Simulation summary

Calculations on Al2Hg3Se6 [R3] with hybrid DFT (HSE06) yield a computed smallest direct gap of 1.478 eV.
Calculations on ordered Al0.25In0.75Br3 [C2] (+2.4% biaxial strain in the (100) plane, other dimensions held) with rev-vdW-DF2 yield a computed smallest direct gap of 2.288 eV.